Simulation summary

HgBe6H12(21-31) (R-3), against: Si by band alignment (HSE06, as a correction to r2SCAN+rVV10) → HSE06 conduction band offset at the most stable surface relative to Si 2.36 eV, hole barrier height from Si (HSE06, most stable facet) 0.98 eV, min(CBO, VBO) vs. Si (HSE06) 0.98 eV
NiTa2S6 (Cmc2_1) by r2SCAN+rVV10 → formation energy -0.98 eV per atom
MgPb2CaTe2O12(0001) (P-3) by band alignment in G0W0 (on r2SCAN's bands) → G0W0 ionization potential 10.47 eV, G0W0 electron affinity of the most stable surface 6.88 eV
Sn7Zn16TiSi8As32 (P-4) by r2SCANh → calculated band gap Eg 1.55 eV
SnSe2 (Pnma), (001) surface by r2SCAN+rVV10 → surface energy σ 0.21 J/m2
ordered Cs0.5K0.5Si (I4_1/acd) by DD-r2SCANH with spin-orbit coupling → Eg^dir − Eg (DD-r2SCANH) 0.17 eV
Cd4Al6O13 (I-43m) by r2SCAN → mean atomic volume 14.2 Å³ per atom
Ta7Ni3O20 (Cmmm) by r2SCAN (remark: the magnetic order is undecided) → largest site-resolved magnetic moment 1.57 μB, net magnetization 0.17 T, abs(P(EF)) 100 %, E(lowest non-FM order) − E(FM) -1 meV per magnetic atom